First-principles data

At the v2-sregTM level, ScPdAuAg in #119 shows a N(E) within ~0.2 eV of E_F of 0.410 states/eV per atom and an average Fermi velocity of 4.927 10⁵ m/s.
According to DFT (r2SCAN), the Hg₂NbF₆(101̄0) surface in #162 (t_film = 17.3 Å) has a surface energy per unit area of 0.2 J/m2.
According to DFT-PBEsol, a (100)-oriented slab of SrZn₂Al₂ (≈8-Å-thick layer with the outermost Al substituted by In, indices in the ordered crystal's lattice basis) has a mean NN distance of 2.694 Å, a vertical height h between the lowest and highest atoms of 6.585 Å and a distance from a substituted site to the nearest host atom in the film of 2.679 Å.
At the MVS level, Hᵢ[0] in Ba₂Ti₅O₉ in #123 (32-atom supercell) shows a N(E) within ~0.4 eV of E_F of 0.316 states/eV per atom.
According to DFT (r2SCAN), V_{Zn}[0] in Y₃Zn₄Ga₄ in #12 (33-site supercell, all Δμ = 0 relative to the elemental phases) has an E_form of 1.2 eV.
According to DFT (r2SCAN), Sr₄Fe₃IrSi₄ in #115 has an a-axis length of 4.068 Å and a cell parameter along the c axis of 17.49 Å.
At the DFT (r2SCAN) level, Pu₂Pt in #62 shows a net magnetization of 3.9 μ_B/atom.
According to DFT-PBEsol, Br_{Se} in InSbSe₂ in #166 (sublattice concentration 1/14) has a substitution energy of 0.0 eV.